HSE06 gives GaN (wavelength: 589) an index of refraction at λ = 589 nm (HSE06) of 2.24 and a double refraction at 589 nm calculated from HSE06 hybrid-functional bands of 0.028.
HSE06 predicts that Ti$_2$Si$_2$O$_7$ (space group #12) (wavelength: 589) has an index of refraction at λ = 589 nm (HSE06) of 1.82 and a double refraction at 589 nm calculated from HSE06 hybrid-functional bands of 0.088.
HSE06 predicts that (C$_5$H$_6$N$_5$)$_2$Cl$_2$·H$_2$O (space group #13) (wavelength: 589) has an index of refraction at λ = 589 nm (HSE06) of 1.78 and a double refraction at 589 nm calculated from HSE06 hybrid-functional bands of 0.287.
HSE06 predicts that pyroxene-type BiGaO$_3$ (wavelength: 589) has an index of refraction at λ = 589 nm (HSE06) of 2.14 and a double refraction at 589 nm calculated from HSE06 hybrid-functional bands of 0.090.
HSE06 gives rutile TiO$_2$ (space group #136) (wavelength: 589) an index of refraction at λ = 589 nm (HSE06) of 2.44 and a double refraction at 589 nm calculated from HSE06 hybrid-functional bands of 0.194.
HSE06 gives RhBO3 (space group R-3c) (wavelength: 589) an index of refraction at λ = 589 nm (HSE06) of 2.30 and a double refraction at 589 nm calculated from HSE06 hybrid-functional bands of 0.086.
HSE06 gives SrGa$_2$As$_2$ (space group #10) (wavelength: 589) an index of refraction at λ = 589 nm (HSE06) of 3.86 and a double refraction at 589 nm calculated from HSE06 hybrid-functional bands of 0.127.